[optB86b-vdW on r2SCAN geometries] Nb4N3 in I4/mmm, #139, vacancy-assisted Ta migration, Nb-site substitutional–vacancy pair, vacancy also on the Nb site (remark: not checked against measurements): solute-vacancy binding energy (positive if they attract) = 0.08 eV